First-principles data

cobalt-gallium-boron amorphous alloy (70 at.% Co, 20 at.% Ga and 10 at.% B) | r2SCAN (remark: a learned potential made the glass; some cells are partly ordered; this method failed its lab check) | vibrational thermal conductivity at 300 K 0.98 W m-1 K-1